Computed values

* homogeneous gas-phase protolytic reaction between AlCl3 and HCOOH producing Al(HCOO)Cl2 and HCl: transition-state theory with Eckart tunneling on PW6B95-D3(BJ)//ωB97X-D3(BJ) (remark: the same calculation in ωB97M-V missed its lab check on rates; overstated, as the saddle lies below the reactants) log10 k at 100 °C (high-pressure limit, k in cm³ molecule⁻¹ s⁻¹) -10.4, log10 k at 200 °C (high-pressure limit, k in cm³ molecule⁻¹ s⁻¹) -11.1, log10 k at 300 °C (high-pressure limit, k in cm³ molecule⁻¹ s⁻¹) -11.5, log10 k at 400 °C (high-pressure limit, k in cm³ molecule⁻¹ s⁻¹) -11.8
* homogeneous gas-phase protolytic reaction between SiH2Cl2 and (CH3)3CNH2 producing SiHCl2NHC(CH3)3 and H2: transition-state theory with Eckart tunneling on r²SCAN-D4//ωB97X-D3(BJ) (remark: the same calculation in ωB97M-V missed its lab check on rates) log10 k at 100 °C (high-pressure limit, k in cm³ molecule⁻¹ s⁻¹) -30.7, log10 k at 200 °C (high-pressure limit, k in cm³ molecule⁻¹ s⁻¹) -27.6, log10 k at 300 °C (high-pressure limit, k in cm³ molecule⁻¹ s⁻¹) -25.5, log10 k at 400 °C (high-pressure limit, k in cm³ molecule⁻¹ s⁻¹) -24.0
* vapor-phase conversion of IrCl(CO)2 into IrHCl2(CO)2 via HCl oxidative addition: transition-state theory with Eckart tunneling on ωB97M-V//ωB97X-D3(BJ) (remark: this method missed its lab check on rates; overstated, as the saddle lies below the reactants; may be far slower at low pressure) log10 k at 100 °C (high-pressure limit, k in cm³ molecule⁻¹ s⁻¹) -10.4, log10 k at 200 °C (high-pressure limit, k in cm³ molecule⁻¹ s⁻¹) -11.0, log10 k at 300 °C (high-pressure limit, k in cm³ molecule⁻¹ s⁻¹) -11.3, log10 k at 400 °C (high-pressure limit, k in cm³ molecule⁻¹ s⁻¹) -11.6
* the gas-phase protolysis MoCl5 + N2H4 → Mo(NH2NH)Cl4 + HCl: transition-state theory with Eckart tunneling on ωB97M-V//ωB97X-D3(BJ) (remark: this method missed its lab check on rates; overstated, as the saddle lies below the reactants) log10 k at 100 °C (high-pressure limit, k in cm³ molecule⁻¹ s⁻¹) -11.0, log10 k at 200 °C (high-pressure limit, k in cm³ molecule⁻¹ s⁻¹) -11.8, log10 k at 300 °C (high-pressure limit, k in cm³ molecule⁻¹ s⁻¹) -12.3, log10 k at 400 °C (high-pressure limit, k in cm³ molecule⁻¹ s⁻¹) -12.6
* gas-phase addition reaction of MoOCl4 with BH3 giving MoH(BH2O)Cl4: transition-state theory with Eckart tunneling on ωB97M-V//ωB97X-D3(BJ) (remark: not checked against measurements; one step's saddle wasn't found in DFT; may be far slower at low pressure) log10 k at 100 °C (high-pressure limit, k in cm³ molecule⁻¹ s⁻¹) -15.1, log10 k at 200 °C (high-pressure limit, k in cm³ molecule⁻¹ s⁻¹) -14.6, log10 k at 300 °C (high-pressure limit, k in cm³ molecule⁻¹ s⁻¹) -14.3, log10 k at 400 °C (high-pressure limit, k in cm³ molecule⁻¹ s⁻¹) -14.0
* the gas-phase protolysis MoOCl3 + HI → MoOCl2I + HCl: transition-state theory with Eckart tunneling on PBE0-D3(BJ)//ωB97X-D3(BJ) (remark: the same calculation in ωB97M-V missed its lab check on rates) log10 k at 100 °C (high-pressure limit, k in cm³ molecule⁻¹ s⁻¹) -11.9, log10 k at 200 °C (high-pressure limit, k in cm³ molecule⁻¹ s⁻¹) -12.2, log10 k at 300 °C (high-pressure limit, k in cm³ molecule⁻¹ s⁻¹) -12.4, log10 k at 400 °C (high-pressure limit, k in cm³ molecule⁻¹ s⁻¹) -12.5
* gas-phase reaction Al(CH3CH(CH3)O)(CH3)2 + Si(OH)2(OSiH3)2 → Al(OSi(OH)(OSiH3)2)(CH3CH(CH3)O)(CH3) + CH4, second reactant: a molecular model of a geminal silanol; surface modeled: silica: transition-state theory with Eckart tunneling on ωB97M-V//ωB97X-D3(BJ) (remark: not checked against measurements; overstated, as the saddle lies below the reactants) log10 k at 100 °C (high-pressure limit, k in cm³ molecule⁻¹ s⁻¹) -13.1, log10 k at 200 °C (high-pressure limit, k in cm³ molecule⁻¹ s⁻¹) -14.2, log10 k at 300 °C (high-pressure limit, k in cm³ molecule⁻¹ s⁻¹) -14.9, log10 k at 400 °C (high-pressure limit, k in cm³ molecule⁻¹ s⁻¹) -15.3
* gas-phase reaction SiCl3(CH2CH2CH3) + Si(OH)3(Si(OH)3) → Si(OH)3(SiCl2(CH2CH2CH3)) + SiCl(OH)3, second reactant: a molecular model of an oxygen vacancy, which is an Si-Si bond; surface modeled: silica: transition-state theory with Eckart tunneling on ωB97M-V//ωB97X-D3(BJ) (remark: not checked against measurements; another of the model's groups binds in the highest saddle, which may lie too low) log10 k at 100 °C (high-pressure limit, k in cm³ molecule⁻¹ s⁻¹) -47.4, log10 k at 200 °C (high-pressure limit, k in cm³ molecule⁻¹ s⁻¹) -41.1, log10 k at 300 °C (high-pressure limit, k in cm³ molecule⁻¹ s⁻¹) -37.0, log10 k at 400 °C (high-pressure limit, k in cm³ molecule⁻¹ s⁻¹) -34.1